Computed values

HSE06 hybrid DFT predicts that Gd$_2$O$_2$(SeO$_4$) (space group #15) has a calculated least direct gap of 5.11 eV.